DFT results

C₁₆H₁₁Cl₂NOS (space group P1̄, triclinic); r2SCAN+rVV10 shifted to the HSE06 gap; refractive index at long wavelengths 1.85; electronic permittivity 3.43; refractive index at 589 nm 1.91; birefringence at long wavelengths 0.255; birefringence at 589 nm 0.286; Abbe number 20
Zn3Fe9(PO4)8 (space group P-1); r2SCAN+U shifted to the HSE06 gap; refractive index at long wavelengths 1.74; electronic permittivity 3.01; refractive index at 589 nm 1.76; birefringence at long wavelengths 0.039; birefringence at 589 nm 0.040; Abbe number 51
MoBaCsF₆ (space group Imma, orthorhombic); r2SCAN+U shifted to the HSE06 gap; refractive index at long wavelengths 1.54; electronic permittivity 2.36; refractive index at 589 nm 1.55; birefringence at long wavelengths 0.021; birefringence at 589 nm 0.021; Abbe number 60
C18H10N4O4Zn (space group P-1); r2SCAN+rVV10 shifted to the HSE06 gap; refractive index at long wavelengths 1.86; electronic permittivity 3.47; refractive index at 589 nm 1.93; birefringence at long wavelengths 0.443; birefringence at 589 nm 0.505; Abbe number 17
ZnRbP (space group P6̄m2, hexagonal); r2SCAN+rVV10 shifted to the HSE06 gap; refractive index at long wavelengths 2.59; electronic permittivity 6.73; refractive index at 589 nm 2.94; birefringence at long wavelengths 0.594; birefringence at 589 nm 0.865; onset of direct absorption at 1 per μm 1.59 eV
BaTl₂I₄ (space group Cmmm, orthorhombic); r2SCAN shifted to the HSE06 gap + SOC; refractive index at long wavelengths 2.18; electronic permittivity 4.74; refractive index at 589 nm 2.37; birefringence at long wavelengths 0.060; birefringence at 589 nm 0.082; onset of direct absorption at 1 per μm 2.45 eV
RaIrF6 (space group R-3m); r2SCAN shifted to the HSE06 gap; refractive index at long wavelengths 1.66; electronic permittivity 2.75; refractive index at 589 nm 1.75; birefringence at long wavelengths 0.057; birefringence at 589 nm 0.063; onset of direct absorption at 1 per μm 2.23 eV
C12H20Cl2N2O2Pd (space group P21); r2SCAN+rVV10 shifted to the HSE06 gap; refractive index at long wavelengths 1.71; electronic permittivity 2.93; refractive index at 589 nm 1.75; birefringence at long wavelengths 0.117; birefringence at 589 nm 0.139; Abbe number 23